DFT results

Formula & Case & Method & Remark & Reactive adsorption energy relative to the gas-phase molecule (negative = exothermic) [eV] \\
\hline
(3-aminopropyl)triethoxysilane adsorbed on Ru(0001), with a full layer of H in fcc hollows & coverage 0.63 per nm², reacted: SiC9H24NO3 (with H from the surface, unbound) & vdW-DF2 & not checked against measurements; other products may be lower & -1.11 \\